[r²SCAN, under hydrostatic pressure] ordered Mg0.8Zn0.2O (C2/m, No. 12): bulk modulus B under hydrostatic conditions = 171 GPa